Calculated properties

[11̄0]-axis Σ3 (778̄)/(1̄1̄4) asymmetric tilt CSL boundary in Mo (bcc) by RPBE (remark: not checked against measurements) -> work of separation 4.87 J m⁻²
[1̄11] symmetric tilt GB Σ13(431) of fcc-Al by r²SCAN (remark: not checked against measurements) -> work of separation 1.60 J m⁻²
fcc Ir Σ67(337)/[11̄0] symmetric tilt GB by r²SCAN (remark: not checked against measurements; the work of separation may be too high; may not be converged) -> work of separation 4.79 J m⁻²
(112̄6) twin in TaN (WC prototype) by RPBE (remark: not checked against measurements) -> work of separation 3.23 J m⁻²
the Si-terminated fluorite CoSi2(111) / 3.3 F atoms per nm² / Si-terminated fluorite CoSi2(111) junction, listed from the bottom up, close-packed rows parallel, the two leads aligned by GGA-PBEsol (remark: the same calculation in r2SCAN missed its lab check; an idealized interface) -> work of separation W_sep at the weakest plane 2.28 J m⁻²
Σ37 (750)[001] symmetric tilt grain boundary in fcc Cu by RPBE (remark: not checked against measurements) -> work of separation 2.15 J m⁻²
two MnP-type NiSi(010) electrodes joined by 7 S atoms per nm², bottom-to-top order, close-packed directions parallel by r²SCAN (remark: this method missed its lab check; an idealized interface) -> work of separation W_sep at the weakest plane 0.78 J m⁻²
the Σ7 (111) twist grain boundary in diamond-cubic C by GGA-PBEsol (remark: not checked against measurements; the cut leaves faces that lie above the crystal's plain ones) -> work of separation 9.04 J m⁻²
Σ77 (645)[11-2] symmetric tilt grain boundary in CsCl-type RuAl by GGA-PBEsol (remark: not checked against measurements) -> work of separation 4.52 J m⁻²
symmetric Σ17 (334) [11̄0] tilt grain boundary in face-centered cubic silver by RPBE (remark: not checked against measurements; a lower structure may exist; the cut leaves faces that lie above the crystal's plain ones; may depend on the cell's size) -> work of separation 1.02 J m⁻²
Σ17[11̄0](334) symmetric tilt GB in BCC Nb by GGA-PBEsol (remark: not checked against measurements) -> work of separation 4.12 J m⁻²
W/W via interface, bcc (110) on both sides, with 12.3 Si atoms/nm² at the interface, bottom-to-top order, close-packed directions parallel by RPBE (remark: the same calculation in r2SCAN missed its lab check; an idealized interface) -> work of separation W_sep at the weakest plane 3.23 J m⁻²
two CsCl-type NiAl(110) electrodes joined by 6.9 B atoms per nm², bottom-to-top order, close-packed directions parallel by r²SCAN (remark: this method missed its lab check; an idealized interface; the parted faces rebuild; a lower structure may exist) -> work of separation W_sep at the weakest plane 3.31 J m⁻²
Ti-terminated C49 TiSi2(010) / 8 O atoms per nm² / Si2-terminated C49 TiSi2(010) junction, bottom-to-top order, close-packed directions parallel by GGA-PBEsol (remark: the same calculation in r2SCAN missed its lab check; an idealized interface; the parted faces rebuild; a lower structure may exist) -> work of separation W_sep at the weakest plane 1.53 J m⁻²
Σ11 (441)/(-2-25)[1-10] asymmetric tilt grain boundary in rock-salt MgO by HSE (remark: not checked against measurements) -> work of separation 2.24 J m⁻²
WSi₂–F–WSi₂ sandwich with C11b-structure (110) leads and 7.1 interlayer atoms per nm², bottom-to-top order, close-packed directions parallel by GGA-PBEsol (remark: the same calculation in r2SCAN missed its lab check; an idealized interface; the parted faces rebuild; a lower structure may exist) -> work of separation W_sep at the weakest plane 1.77 J m⁻²
(211) twin boundary in θ-CuAl2 by r²SCAN (remark: not checked against measurements) -> work of separation 2.20 J m⁻²
the Σ83 (119)[1-10] symmetric tilt grain boundary in diamond-cubic Si by r²SCAN (remark: not checked against measurements; a lower structure may exist; may depend on the cell's size) -> work of separation 2.48 J m⁻²
(112̄3)/(112̄3) symmetric tilt interface with common [11̄00] axis between two grains of hcp Os by r²SCAN (remark: not checked against measurements; the work of separation may be too high; may not be converged) -> work of separation 6.11 J m⁻²
Σ77 (645)[11-2] symmetric tilt grain boundary in CsCl-type RhAl by GGA-PBEsol (remark: not checked against measurements) -> work of separation 3.30 J m⁻²
symmetric Σ17 (410) [001] tilt grain boundary in face-centered cubic rhodium by RPBE (remark: not checked against measurements) -> work of separation 3.05 J m⁻²
coherent interface of C54 TiSi2(001) with O-terminated α-quartz SiO2(0001), coincidence cell of 1:1 surface cells, in-plane misorientation 0.1°, SiO₂ slab strained by -2.9% and -3.4%, a axis shortest and c axis longest by RPBE (remark: the same calculation in r2SCAN missed its lab check; an idealized interface; the partner is strained, as a thick film wouldn't be; the bare oxygen-rich face may have a lower form; its electronic or magnetic state is unsure) -> ideal work of separation, with no transfer of interfacial atoms between the faces 5.30 J m⁻²
(213̄2) twin boundary in hcp Ti by r²SCAN (remark: not checked against measurements; r2SCAN puts another bulk phase lower; may depend on the cell's size) -> work of separation 3.42 J m⁻²
Σ5 (210)[001] symmetric tilt grain boundary in rock-salt TaC by RPBE (remark: not checked against measurements) -> work of separation 2.68 J m⁻²
hcp Ru(0001) / 14.3 O atoms per nm² / CsCl-type RuAl(110) junction, stacking listed from the bottom, 15:8 coincidence supercell, up to 2% strain, close-packed rows aligned by RPBE (remark: the same calculation in r2SCAN missed its lab check; an idealized interface; a lower structure may exist) -> work of separation W_sep at the weakest plane 2.25 J m⁻²
coincidence interface of Al3Sc(111) with N-terminated wurtzite AlN(000-1), near-coincidence 4:13 cell, rotated through 13.9°, AlN layer under 3.2% and 3.2% in-plane strain by r2SCAN+rVV10 (remark: the same calculation in r2SCAN missed its lab check; an idealized interface; a lower structure may exist) -> ideal work of separation, with no transfer of interfacial atoms between the faces 3.87 J m⁻²
the Σ3 (441)/(225)[1-10] asymmetric tilt grain boundary in rock-salt TiN by r²SCAN (remark: not checked against measurements; the cut leaves faces that lie above the crystal's plain ones) -> work of separation 4.62 J m⁻²
Σ7 (0001) twist grain boundary in hcp Re by r²SCAN (remark: not checked against measurements; the work of separation may be too high; may not be converged) -> work of separation 4.68 J m⁻²
the (10-14)[1-210] symmetric tilt grain boundary in hcp Zr by GGA-PBEsol (remark: not checked against measurements; the work of separation may be too high; may not be converged; may depend on the cell's size; the boundary is a wide layer) -> work of separation 3.24 J m⁻²
(413) twin boundary in C11b-structured MoSi₂ by RPBE (remark: not checked against measurements) -> work of separation 2.53 J m⁻²
the (02-21) twin boundary in corundum Al2O3 by r²SCAN (remark: not checked against measurements) -> work of separation 2.89 J m⁻²
Σ3 (221̄)//(001) asymmetric [11̄0] tilt boundary of a rock-salt HfN bicrystal by RPBE (remark: not checked against measurements; a lower structure may exist; the cut leaves faces that lie above the crystal's plain ones) -> work of separation 2.60 J m⁻²